Simulation summary

| compound | case | functional | remark | result |
|---|---|---|---|---|
| wurtzite BeO | antimony substituting for beryllium, charge +1, no free-carrier scattering, 1e20 defects/cm³ | r2SCAN + T-matrix and Boltzmann transport | this method missed its lab check on dopants that give free carriers | mean inverse phonon lifetime at 3 THz from the defect mass difference alone 26 ns⁻¹; mean inverse phonon lifetime at 4 THz from the defect mass difference alone 430 ns⁻¹; mean inverse phonon lifetime at 6 THz from the defect mass difference alone 130 ns⁻¹; mean inverse phonon lifetime at 8 THz from the defect mass difference alone 56 ns⁻¹; mean inverse phonon lifetime at 12 THz from the defect mass difference alone 48 ns⁻¹; mean inverse phonon lifetime at 16 THz from the defect mass difference alone 58 ns⁻¹ |
| m-HfO<sub>2</sub> | complex of indium substituting for hafnium and the oxygen vacancy, on the O site with 3 Hf neighbours at a mean 2.08 Å, net spin 0 μB at charge +1 and 1 μB at charge 0 | r²SCAN | one charge is never the lowest (negative U); the host also self-traps holes; such values missed their lab check | PL FWHM (0 K, hole capture, initial charge 0) 0.50 eV |
| dissociative attachment process e + GaH(OH)<sub>2</sub> → H + Ga(OH)<sub>2</sub>⁻ in the gas phase | - | PBE0-D3(BJ)//ωB97X-D3(BJ) | not checked against measurements | reaction threshold energy from thermochemistry at 0 K 1.28 eV |
| previously adsorbate-free (110) face of rutile-structure TiO<sub>2</sub> in which 2 bromine atoms take the place of each of 1.7 oxygen atoms per nm² | 1.15 nm² cell | r2SCAN+rVV10 | a rebuilt layer, which a real surface needn't reach; sensitive to the slab's thickness | ⟨q<sub>Bader</sub>⟩, added Br, CN_Ti = 1 -0.45 e; d_Br-Ti (avg.), added Br bound to 1 Ti 2.362 Å |
| H/Si(111) (1 ML, on-top sites) | ordered monolayer of the alkyne C20H38 (Si-H* + R-C≡CH → Si-CH=CHR*, R = octadecyl), 3.13 molecules per nm², 2 per cell | optB88-vdW on rev-vdW-DF2 geometries | this kind of calculation missed its lab check; such changes were mostly too negative | WF shift vs. uncoated substrate (flat-band vacuum-level step) -0.86 eV |
| interstitial O in non-crystalline Ga<sub>2</sub>O<sub>3</sub> | charge -1, with O bonded to Ga at 1.97 Å, Ga at 1.98 Å, Ga at 2.03 Å, Ga at 2.15 Å | r²SCAN | a learned potential made the glass | Bader charge on that O atom -1.35 e |
| SiH<sub>3</sub>SiH<sub>2</sub> adsorbed at the Ni-terminated (100) face of δ-Ni<sub>2</sub>Si, with axes b < a < c | - | optB88-vdW//rev-vdW-DF2 | the same calculation in rev-vdW-DF2 missed its lab check; a bond is so stretched that an adsorbate may be little more than its pieces | E<sub>f</sub> (vs. SiH<sub>4</sub>(g), H<sub>2</sub>(g)) -2.46 eV |
| the asymmetric 46.4° grain boundary (12 -11 5)/(16 -3 -5) (Σ29) in CsCl-type NiAl | - | r²SCAN | not checked against measurements | GB energy 1.27 J/m^2 |